DFT results

compound, system, method, remark, ⁶⁷Zn quadrupolar coupling constant C_Q [MHz], electric-field-gradient (EFG) asymmetry η
a-InGaZnO4 cooled at a rate of 3 × 10¹² K/s, "Zn atom (bonded to 4 O at 1.89 to 2.06 Å), pristine, quenched model 7", r2SCAN meta-GGA, "such values missed their lab check; a learned potential made the glass; the sign means little, as η is near 1", -21.5, 0.98